Computed values

At the PET-OMat-S (machine-learned potential) level, cubic CuGaSi in F4̄3m, cubic shows a volume of 16.2 Å³ per atom. At the GLLB-SC level, inverse spinel Zn₂SnO₄ in Imma, orthorhombic (remark: doubtful) shows a hole mass (harmonic mean over directions) of 2.117 m_e.